| crystal | space group | system | functional | remark | result |
|---|---|---|---|---|---|
| Si2C | I-4m2 | (100) surface, 9.7 Å film | r2SCAN meta-GGA | - | average nearest-neighbor distance ⟨d_NN⟩ 1.943 Å; slab thickness between the outermost nuclei 9.362 Å; minimum distance between any two atoms 1.813 Å |
| (11-20) rhombohedral RuRh2Co surface | R-3m | 7.9 Å film | GGA-PBEsol | - | average nearest-neighbor distance ⟨d_NN⟩ 2.484 Å; slab thickness between the outermost nuclei 6.460 Å; minimum distance between any two atoms 2.354 Å |
| (100) tetragonal InGa4As2Sb3 surface | I-4m2 | 8.5 Å film | r2SCAN meta-GGA | - | average nearest-neighbor distance ⟨d_NN⟩ 2.552 Å; slab thickness between the outermost nuclei 7.302 Å; minimum distance between any two atoms 2.426 Å |
| (100) tetragonal TiNbSb surface | P4/nmm | 8.8 Å film | r2SCAN meta-GGA | - | average nearest-neighbor distance ⟨d_NN⟩ 2.791 Å; slab thickness between the outermost nuclei 7.261 Å; minimum distance between any two atoms 2.706 Å |
| (11-20) rhombohedral Mg2CdZn2Se5 surface | R3m | 6.2 Å film | HSE06 hybrid DFT | - | average nearest-neighbor distance ⟨d_NN⟩ 2.477 Å; slab thickness between the outermost nuclei 4.680 Å; minimum distance between any two atoms 2.391 Å |
| (001) monoclinic ScGaO3 surface | C2/c | 5.3 Å film | HSE06 hybrid DFT | - | average nearest-neighbor distance ⟨d_NN⟩ 1.815 Å; slab thickness between the outermost nuclei 4.099 Å; minimum distance between any two atoms 1.768 Å |
| (10-10) hexagonal YPtSn surface | P-62m | 19.3 Å film | r2SCAN meta-GGA | - | average nearest-neighbor distance ⟨d_NN⟩ 2.839 Å; slab thickness between the outermost nuclei 17.82 Å; minimum distance between any two atoms 2.724 Å |
| Mn3Fe2Co | - | film with its surfaces parallel to the (010) planes, about 8 Å thick (on the ordered crystal's own axes), with Cr for the outermost Mn | GGA-PBEsol | doubtful | average nearest-neighbor distance ⟨d_NN⟩ 2.339 Å; thickness d from the bottommost to the topmost atom 6.069 Å; distance from a substituted site to the nearest host atom in the film 2.264 Å |